First-principles data

formula, symmetry, system, functional, remark, result
tetragonal Ag2NiFeSe4, I-4, -, r²SCAN+rVV10, -, largest atomic magnetic moment 3.34 μB; Js 0.13 T; Fermi-level spin polarization magnitude 83 %
trigonal Li2Zr3N4, P3m1, (0001) facet, r2SCAN, -, specific surface energy 0.17 J/m2
cubic ordered Sc3In0.5Ga0.5, Fm-3m, -, r2SCAN, -, average energy of a set of vacancies 1.67 eV
ZnTi2O2(AsO4)2, P21/c, -, r²SCAN+rVV10, -, V/N 12.2 Å³/atom
rhombohedral Ca7BeNb8F48, R3m, -, r2SCAN, the magnetic order is undecided, net spin moment 0.12 μB/atom
tetragonal Ca2GeSiN4, I-4, -, r²SCAN+rVV10, -, theoretical density 3.96 g cm⁻³; energy relative to competing phases 13 meV per atom; cohesive energy per atom 5.24 eV per atom
orthorhombic OsZnSi, Fdd2, -, DD-r²SCANH with spin-orbit coupling, -, "bandgap difference (lowest direct − fundamental, DD-r2SCANH) 0.16 eV"
monoclinic ordered Ga0.5Al0.5Te, Cm, -, r²SCAN+rVV10, -, calculated minimum direct band gap 1.65 eV